Simulation summary

According to r2SCAN+rVV10 with HSE06 band edges, I222 Ag2BaSnSe4(001) on F-43m BeSe(100) has a valence band offset ΔE_v (positive if lower in the substrate) of 1.61 eV and a conduction band offset ΔE_c (positive if lower in the substrate) of -0.856 eV.
At the r2SCAN+rVV10 level, TaS2 (0001) (P6_3/mmc) on TiSi2 (001) (Fddd), fit 4 shows an ideal work of separation (W_sep) of 1.64 J/m^2, a closest atomic contact across the interface of 2.34 Å and a Φ(film) − Φ(substrate) of 2.39 eV.